[r²SCAN] Li1 N1 O1 Si1 (Pca21, #29), at T = 600 K: lattice thermal conductivity (a) = 11 W/(m K), lattice thermal conductivity (b) = 5.9 W/(m K), lattice thermal conductivity (c) = 13 W/(m K)
[r2SCAN+rVV10] chalcopyrite CdSnAs2 (I-42d, #122): specific heat at 300 K = 0.251 J/(g K)
[r²SCAN] Ag6 F12 Y1 (R-3, #148): calculated band gap = 0.0 eV
[r2SCAN+rVV10] P1 S2 Sc1 Se2 (P-1, #2): mean phonon frequency (Sc) = 202 cm-1, mean phonon frequency (P) = 389 cm-1, mean phonon frequency (Se) = 140 cm-1, mean phonon frequency (S) = 252 cm-1